Computed values

In3GaSe4 (Pm), sheet, 1 layer by MACE-MPA-0+D3(BJ) (machine-learned potential) -> formation energy -0.46 eV/atom